## interface between NbN and CdSe(0001)
r2SCAN meta-GGA results
interface energy: 0.73 J m-2

## interface between CoIn<sub>2</sub> and AlN(0001)
r2SCAN meta-GGA results
interface energy: 1.73 J m-2

## interface between TaNi<sub>2</sub> and AlGaN<sub>2</sub>(0001)
r2SCAN meta-GGA results
interface energy: 1.25 J m-2

## interface between VN and AlGaAs<sub>2</sub>(001)
r2SCAN meta-GGA results
interface energy: 1.20 J m-2

## interface between Ni<sub>3</sub>Al and Si(111)
r2SCAN meta-GGA results
interface energy: -0.16 J m-2

## interface between ZrIr<sub>2</sub> and AlGaN<sub>2</sub>(10-10)
r2SCAN meta-GGA results
interface energy: 1.01 J m-2

## NbN on GaN(10-10)
r2SCAN meta-GGA results
interface energy: 1.13 J m-2

## interface between MoN and Si(110)
r2SCAN meta-GGA results
interface energy: -0.68 J m-2

## interface between Yb<sub>3</sub>Ge<sub>5</sub> and InGaAs<sub>2</sub>(001)
r2SCAN meta-GGA results
interface energy: -0.17 J m-2

## interface between TiAl and F-terminated diamond(110)
r2SCAN meta-GGA results
interface energy: -3.76 J m-2

## interface between TaN and SiGe(001)
r2SCAN meta-GGA results
interface energy: 0.15 J m-2

## interface between Li and InGaAs<sub>2</sub>(001)
r2SCAN meta-GGA results
interface energy: -2.57 J m-2